We ran LAK + Boltzmann transport with a constant mean free path on perovskite LaPdO3 (r2SCAN structure, axes c < a < b) (remark: the same calculation in r2SCAN missed its lab check; the mean Hall coefficient's sign depends on the scattering that is assumed; so anisotropic that a polycrystal's value can lie far from the mean) and found that its low-field ordinary Hall constant at 295 K for a field applied along the a direction (positive if hole-like) is -2.04 ×10⁻¹⁰ m³/C, its low-field Hall coefficient R0 for H ∥ b at T = 295 K is 2.11 ×10⁻¹⁰ m³/C, its low-field ordinary Hall coeff. (295 K, B ∥ c, n-type negative) is -1.69 ×10⁻¹⁰ m³/C and its directionally averaged low-field Hall coefficient R0 at T = 295 K is -0.541 ×10⁻¹⁰ m³/C.